Compound, Symmetry, System, Theory, Result
monoclinic BaZrPbO5, C2/c, -0.5% (100) biaxial strain, DFT-r2SCAN, atomic volume 16.6 Å³ per atom
monoclinic Mg4CdBeS6, P2/m, -, DFT-r2SCAN, hole effective mass (harmonic mean over directions) 0.705 m0
orthorhombic TiCoSi, Pnma, under uniaxial strain of -1% in the [100] direction, CHGNet 0.3.0 (machine-learned potential), atomic volume 13.1 Å³ per atom
monoclinic Ta2Se3, P2_1/m, +1.5% (100) biaxial strain, DFT-PBEsol, atomic volume 19.7 Å³ per atom